Formula; System; Functional; Remark; Result
cubic scandium monoselenide (100) deposited on triclinic HZO(101) [baddeleyite (-101)]; -; r²SCAN+rVV10 with HSE06 band edges; this method failed a lab check: a barrier's change between two metals on one substrate; "φ_Bn 0.43 eV; φ_Bp 4.94 eV"
Zr2Pd/aluminum arsenide (110) Schottky contact; -; r²SCAN with HSE06 band edges; this method failed its lab check; "φ_Bn 0.53 eV; φ_Bp 1.46 eV"
film of silver(111) on Mg-terminated potassium magnesium fluoride (001) (cubic perovskite structure); -; r²SCAN+rVV10 with HSE06 band edges; -; φ_Bn 4.78 eV
TiN(111)/4H-SiC(0001) contact with interfacial B_Si substitution; 3.05×10¹⁴ per cm²; r2SCAN; "the Fermi level reaches a band edge; the cell has a built-in field; an idealized interface; this method failed its lab check on Si and Ge"; "electron Schottky barrier height 2.60 eV; barrier height for hole injection from the contact 0.00 eV"
VSi2 on GaN(000-1); -; r²SCAN with HSE06 band edges; this method failed its lab check; "φ_Bn 0.17 eV; φ_Bp 2.98 eV"
Im-3m Ta(110) on I41/amd TiO2(101); -; r²SCAN+rVV10 with HSE06 band edges; this method failed a lab check: a barrier's change between two metals on one substrate; "φ_Bn 0.14 eV; φ_Bp 3.45 eV"
dicobalt silicide/H-terminated diamond(110) Schottky contact; -; r²SCAN with HSE06 band edges; this method failed its lab check; "φ_Bn 4.87 eV; φ_Bp 0.42 eV"
film of zinc(0001) on aluminum nitride (11−20) (wurtzite structure); -; r²SCAN+rVV10 with HSE06 band edges; -; φ_Bn 2.66 eV
I4/mcm W2B(001) on I-4 Cu2ZnSnS4(100); -; r²SCAN+rVV10 with HSE06 band edges; this method failed a lab check: a barrier's change between two metals on one substrate; "φ_Bn 0.55 eV; φ_Bp 0.78 eV"
ScGa/c-BN(001) Schottky contact; -; r²SCAN with HSE06 band edges; this method failed its lab check; "φ_Bn 3.29 eV; φ_Bp 2.49 eV"
YB2 on Si(001); -; r²SCAN with HSE06 band edges; this method failed its lab check; "φ_Bn 0.56 eV; φ_Bp 0.56 eV"
RhBi/gallium nitride (0001) Schottky contact; -; r²SCAN with HSE06 band edges; this method failed its lab check; "φ_Bn 0.66 eV; φ_Bp 2.50 eV"
hexagonal dysprosium(10-10) deposited on cubic yttrium oxide (110); -; r²SCAN+rVV10 with HSE06 band edges; "this method failed a lab check: a barrier's change between two metals on one substrate; 4f levels left out"; "φ_Bn 1.09 eV; φ_Bp 4.59 eV"
α-Ti3AlC2(0001) deposited on tetragonal copper aluminum disulfide (101); -; r²SCAN+rVV10 with HSE06 band edges; this method failed a lab check: a barrier's change between two metals on one substrate; "φ_Bn 1.35 eV; φ_Bp 1.78 eV"
ScPt3 on diamond(001); -; r²SCAN with HSE06 band edges; this method failed its lab check; "φ_Bn 4.31 eV; φ_Bp 0.99 eV"
single-layer tin diselenide supported on titanium(10-10); -; r²SCAN+rVV10 with HSE06 band edges; "the sheet didn't stay whole; this method failed a lab check: a barrier's change between two contacts, against spectra"; "φ_Bn 0.524 eV; φ_Bp 0.911 eV"
MgIn on H-terminated diamond(111); -; r²SCAN with HSE06 band edges; this method failed its lab check; "φ_Bn 4.82 eV; φ_Bp 0.48 eV"
4H-SiC with a Si0.8Sm0.2O1.9 overlayer; -; r²SCAN with hybrid band edges; "a learned potential made the glass; this method failed a lab check: barrier for electrons; 4f levels left out"; electron tunneling barrier 2.348 eV
Pm-3m TiIr3(110) on Fd-3m MgAl2O4(110); -; r²SCAN+rVV10 with HSE06 band edges; this method failed a lab check: a barrier's change between two metals on one substrate; "φ_Bn 3.59 eV; φ_Bp 3.68 eV"
Fm-3m ThN(100) on Fm-3m BaF2(111); -; r²SCAN+rVV10 with HSE06 band edges; this method failed a lab check: a barrier's change between two metals on one substrate; "φ_Bn 1.20 eV; φ_Bp 7.64 eV"
D03 LaMg3(100) deposited on monoclinic lanthanum disilicate (011); -; r²SCAN+rVV10 with HSE06 band edges; this method failed a lab check: a barrier's change between two metals on one substrate; "φ_Bn 2.54 eV; φ_Bp 4.41 eV"
MgIn/aluminum phosphide (001) Schottky contact; -; r²SCAN with HSE06 band edges; this method failed its lab check; "φ_Bn 0.61 eV; φ_Bp 1.64 eV"
Er3Si5/silicon(110) Schottky contact, with La segregation; -; r²SCAN with HSE06 band edges; "this method failed its lab check; 4f levels left out"; "φ_Bn 0.69 eV; φ_Bp 0.43 eV"
Fm-3m Rh2P(111) on P-3m1 ZrSe2(0001); -; r²SCAN+rVV10 with HSE06 band edges; this method failed a lab check: a barrier's change between two metals on one substrate; "φ_Bn 0.14 eV; φ_Bp 0.71 eV"
Ti4P3/4H-SiC(0001) Schottky contact; -; r²SCAN with HSE06 band edges; this method failed its lab check; "φ_Bn 0.95 eV; φ_Bp 2.18 eV"
YIr/AlGaAs2(110) Schottky contact; -; r²SCAN with HSE06 band edges; this method failed its lab check; "φ_Bn 0.80 eV; φ_Bp 0.93 eV"
purple plague/AlGaN2(000-1) Schottky contact; -; r²SCAN with HSE06 band edges; this method failed its lab check; "φ_Bn 2.32 eV; φ_Bp 1.86 eV"
dinickel silicide/silicon(110) Schottky contact, with Ge segregation; -; r²SCAN with HSE06 band edges; this method failed its lab check; "φ_Bn 0.43 eV; φ_Bp 0.69 eV"
tetragonal MnIr(112) deposited on orthorhombic perovskite gadolinium orthogallate (100); -; r²SCAN+rVV10 with HSE06 band edges; "this method failed a lab check: a barrier's change between two metals on one substrate; 4f levels left out"; "φ_Bn 2.69 eV; φ_Bp 3.13 eV"
BeCu on GaN(000-1); -; r²SCAN with HSE06 band edges; this method failed its lab check; "φ_Bn 1.15 eV; φ_Bp 2.00 eV"
cubic scandium trialuminide (100) deposited on trigonal SrMg2N2(10-11); -; r²SCAN+rVV10 with HSE06 band edges; this method failed a lab check: a barrier's change between two metals on one substrate; "φ_Bn 1.79 eV; φ_Bp 1.15 eV"
P63/mmc Cd(10-11) on F-43m CdSe(110); -; r²SCAN+rVV10 with HSE06 band edges; this method failed a lab check: a barrier's change between two metals on one substrate; "φ_Bn 0.06 eV; φ_Bp 1.33 eV"